HSE06 predicts that substrate-free 1L 2H-MoTe2 with one Na adatom (remark: such values missed their lab check) has a (0/+1) defect level above the top of the valence band of 0.98 eV, a (0/+1) defect level below the bottom of the conduction band of 0.59 eV and a vacuum-aligned ε(+1/0) of -4.24 eV.

dielectric-dependent range-separated hybrid r2SCAN predicts that Sn on In's site in free-standing monolayer InSe (remark: such values missed their lab check) has a (0/+1) defect level above the top of the valence band of 2.16 eV, a (0/+1) defect level below the bottom of the conduction band of 1.02 eV, a vacuum-aligned ε(+1/0) of -4.78 eV, a (-1/0) defect level above the top of the valence band of 2.63 eV, a (-1/0) defect level below the bottom of the conduction band of 0.54 eV and a vacuum-aligned ε(0/-1) of -4.31 eV.

rev-vdW-DF2 predicts that Ti substitutional at the S site of freestanding single-layer 1T-SnS2 (remark: the same atoms are lower as another defect; its spin or shape changed in this method; such values missed their lab check) has a (0/+1) defect level above the top of the valence band of 1.04 eV, a (0/+1) defect level below the bottom of the conduction band of 0.45 eV and a vacuum-aligned ε(+1/0) of -5.91 eV.

HSE06 predicts that a Cl atom occupying a P lattice site in InP has a (0/+2) defect level above the top of the valence band of 1.34 eV and a (0/+2) defect level below the bottom of the conduction band of 0.08 eV.